Computed values

Task: estimate the PBE0 result for Ba2LaRuO6 in P-1.
Answer: calculated band gap 3.00 eV

Q: What does DFT (PBE) give for MgZnNF in P-6m2?
A: The formation energy from the elements is -1.23 eV atom⁻¹.

Q: What does PBE+U give for NiGd2P2 in P6_3/mmc, no. 194?
A: The calculated k-mesh bandgap (can be wider than the actual bandgap, values under 0.1 eV given as 0) is 0.00 eV.

Q: What does DFT (PBE) give for a sheet of GeSSe (on the lattice of PtSSe)?
A: The VBM depth below vacuum is 6.10 eV.

Task: estimate the RPBE result for ordered Ta0.25Nb0.75As0.25P0.75 in Pmm2, no. 25 (+1.5% uniaxial strain along [100]) (remark: doubtful).
Answer: density of electronic states g(E) within roughly 0.2 eV on either side of the Fermi level 0.114 states/eV per atom

Q: What does DFT (PBE) give for VZr3B4 in Pm, no. 6?
A: The formation energy from the elements is -0.66 eV atom⁻¹.

Q: What does PBE+D3(BJ) give for PtTiS4 in P-3m1, no. 164?
A: The compression modulus is 49 GPa.

Task: estimate the PET-OMat-S (machine-learned potential) result for FeMn3La4Si4 in Pmm2, no. 25 (-3% biaxial strain in the (001) plane).
Answer: mean atomic volume 20.3 Å3/atom

Task: estimate the PET-OMAD-S (machine-learned potential) result for GaInHgTe4 in I-4, no. 82.
Answer: mean atomic volume 33.2 Å3/atom

Task: estimate the DFT (r2SCAN) result for Co3Mn4LaO12 in Im-3, no. 204.
Answer: net spin moment 1.10 μ_B/atom

Q: What does r²SCAN+D3(BJ) give for Ga2AsN in P-4m2, no. 115?
A: The mean atomic volume is 16.4 Å3/atom.

Task: estimate the GFN1-xTB (tight binding) result for Ga2AlAs3 in Cm.
Answer: energy measured from that of the Cm ordering with an unlike-pair fraction of 50% 6.871 meV atom⁻¹

Q: What does GLLB-SC give for In2GaYN4 in Pm (at 3 GPa) (remark: doubtful)?
A: The directional harmonic mean hole mass ⟨1/mh*⟩⁻¹ is 0.449 m₀.

Q: What does DFT (PBEsol) give for CaCu5 in P6/mmm?
A: The density of electronic states g(E) within roughly 0.2 eV on either side of the Fermi level is 0.407 states/eV per atom.

Q: What does DFT (PBEsol) give for NbCrCSi in R3m, no. 160 (at 4.5 GPa)?
A: The mean atomic volume is 11.9 Å3/atom.

Q: What does GFN1-xTB (tight binding) give for Ru3NbO8 in Cmmm, no. 65 (+2% biaxial strain in the (100) plane)?
A: The ΔE vs. the undeformed cell is 7.864 meV atom⁻¹ and the mean in-plane stress σ∥ (positive = tensile) is 5.817 GPa.